First-principles data

crystal  case  method  total spin-up minus spin-down population of the C atoms [electrons]  total spin-up minus spin-down population of the Hg atoms [electrons]  total spin-up minus spin-down population of the Si atoms [electrons]
4H-silicon carbide  Si-site Hg, 4H polytype, charge -1, spin 1/2, on the hexagonal site of Si, about C1 symmetry  PBEsol on HSE06 geometries  0.80  0.11  0.09